First-principles data

| Formula | Case | Theory | Remark | Solute contribution to the specific grain boundary resistance [fΩ m²] | Sharvin-corrected specific resistance [fΩ m²] | Average reflection probability R [%] | Ballistic Landauer conductance per unit area [×10¹⁵ S/m²] |
|---|---|---|---|---|---|---|---|
| Co at the Σ5 (310)[001] symmetric tilt grain boundary in fcc Ir | substituting for Ir, 4.28 solute atoms per nm² | PBEsol + Landauer transport | the same calculation in r2SCAN missed its lab check on pure metals' clean boundaries; the solute hardly binds there; the solute's site lies off the boundary plane; the functionals differ widely on the added resistance; what a magnetic solute adds depends strongly on the functional; may not be converged | -0.050 | 0.734 | 60.1 | 0.8193 |
| Ta at the Σ3 (112) coherent twin (symmetric tilt about [1-10]) in bcc W | substituting for W, 8.13 solute atoms per nm² | r2SCAN + Landauer transport | this method missed its lab check on pure metals' clean boundaries; the solute hardly binds there; the solute's site lies off the boundary plane; may not be converged | 0.247 | 1.24 | 51.0 | 0.4104 |
| B at the Σ17 (410)[001] symmetric-tilt GB of fcc Cu | interstitial, 1.26 solute atoms per nm² | LAK + Landauer transport | the same calculation in r2SCAN missed its lab check on pure metals' clean boundaries; may not be converged | 0.036 | 0.170 | 16.1 | 0.9507 |
| Sc impurity at the bcc Mo Σ5 (310)[001] symmetric tilt GB | substituting for Mo, 1.27 solute atoms per nm² | PBEsol + Landauer transport | the same calculation in r2SCAN missed its lab check on pure metals' clean boundaries; may not be converged | 0.129 | 0.767 | 49.2 | 0.6422 |